First-principles data

PBE0-D3(BJ)/SMD//B3LYP-D4 run on aqueous cleavage of the Si-O bond of Si(OSiH3)2(CH3)-OSiH3 (a cluster model of a low-k organosilicate) by H2O2 (keeping its O-O bond), 3 further explicit waters, etchant at 1 mol/L, associative path (remark: this method missed its lab check) finished: effective activation Gibbs energy at 25 °C (maximum rise above the lowest preceding minimum, reactants included) = 107.7 kJ mol⁻¹, log10 of the per-bond transition state theory rate in s⁻¹ at 25 °C in 1 M etchant = -6.1
r²SCAN+rVV10 run on SiI4 adsorbed on the clean NiSi(010) surface, indexed in the Pnma setting with b shortest, coverage 0.89 per nm², intact (remark: not checked against measurements; partly dissociated, with a bond stretched by over 18%; the thin slab distorts; the surface is metastable, as it has a lower form; at best metastable, as a reacted form is lower in r2SCAN+rVV10) finished: adsorption energy, defined as E(adsorbate/surface) − E(surface) − E(free adsorbate) = -2.81 eV
rev-vdW-DF2 run on reaction Mo((CH3)3CN)2(N(CH3)2)2* → Mo((CH3)3CN)2(N(CH3)2)* + N(CH3)2* on Mo(110) precovered with 3.4 N(CH3)2 per nm², 1.75 nm² cell (remark: this method missed its lab check on clean surfaces' barriers) finished: E_a from the adsorbed reactant = 0.83 eV, E_TS − E(gas-phase reactant) = 0.30 eV
LAK on r²SCAN geometries run on reduced-density amorphous InGaZnO4 (ρ = 4.75 g cm⁻³), O atom (bonded to 1 In and 2 Zn at 1.89 to 2.03 Å), defect-free, quenched sample 7 (remark: such values missed their lab check; a learned potential made the glass) finished: C_Q (e²qQ/h) of ¹⁷O = 5.13 MHz
HSE06 (relaxed in HSE06) run on interstitial H in amorphous In-Ga-Zn-O with an In:Ga:Zn atomic ratio of 3:1:2, 168-atom sample no. 3 (remark: a learned potential made the glass; the activation energy is too high, to judge by measurements; corrected for the glass's own relaxation) finished: long-range migration enthalpy E_m from the ground-state site, q = +1 = 1.39 eV
harmonic transition-state theory on RPBE//rev-vdW-DF2 run on reaction Ta((CH3)3CN)(N(CH3)2)(NH2)* → Ta((CH3)3CN)(N(CH3)2)(NH)* + H* on N-terminated ε-TaN(10-11) finished: 200 °C forward rate constant, log10(k/s⁻¹) = 6.3, 300 °C forward rate constant, log10(k/s⁻¹) = 7.5, 400 °C forward rate constant, log10(k/s⁻¹) = 8.4, base-10 logarithm of the per-site reverse rate constant in s⁻¹ at 300 °C and unit coverages = -4.3
r²SCAN+rVV10//rev-vdW-DF2 run on Ru(cyclo[CCHCHCHCHCH])(chd) adsorbed on Ru(0001) precovered with 1.3 C6H6 per nm², 1.59 nm² cell, chd: 1,3-cyclohexadiene (remark: the same calculation in rev-vdW-DF2 missed its lab check on clean surfaces) finished: formation energy, ΔE_form, using solid Ru, CH4 gas and H2 gas as references = 12.02 eV, change in adsorbate binding energy from the clean surface (positive = weakened, negative = strengthened) = 0.60 eV
a collision-limit estimate on ωB97M(2)//PBE0-D3(BJ) with Lindemann falloff run on the gas-phase reaction MoO2Cl → MoO2 + Cl (remark: not checked against measurements) finished: log10 of an upper bound on the rate constant in s⁻¹ at 300 °C, in 100 Pa of N2 = -27.5
r²SCAN run on C [Fd-3m], interstitial C next to interstitial H, charge +1, Cs symmetry, local vibrational mode: the 6th highest of 6 found about its light atoms, an asymmetric C-C-C stretch finished: harmonic vibrational frequency = 1426 cm^-1, ω_harm (¹²C → ¹³C at the defect's C) = 1410 cm^-1, wavenumber ν̃ in the harmonic approximation (C-13 replacing one C-12 atom 1.44 Å away from the defect's C) = 1406 cm^-1
r²SCAN+rVV10 run on Pca2₁ HfO2 with 12.5% Al on cation sites and 6.25% F on anion sites, stress-free, one quasi-random Hf28Al4O60F4 cell, uniform polarization reversal with oxygen crossing the cation planes, through Pbcm (remark: not checked against measurements; a more distorted form of the stress-free polar phase is lower) finished: energy barrier to polarisation reversal, ΔE_b = 155.3 meV per formula unit, relative energy of the reversed state (initial state = 0, dopants not redistributed) = 10.6 meV per formula unit, P_s along c (ΔP/2) = 82.2 μC/cm²
r²SCAN run on palladium [Fm-3m], nitrogen in an interstitial position, most stable site with zero-point energy, N next to 6 Pd, N taken from NH3 with release of H2 (remark: this method missed its lab check on heats of solution; run without spin, though r2SCAN would give the crystal moments) finished: ZPE-corrected solution energy = 1.86 eV
r²SCAN-D4//ωB97X-D3(BJ) run on gas-phase dissociative ionization e⁻ + Ta(OMe)2 → Ta(OMe) + OCH3⁺ (rearranged) + 2 e⁻ (remark: not checked against measurements; a ground state's spin is unsure) finished: thermochemical threshold E_th(0 K) = 12.98 eV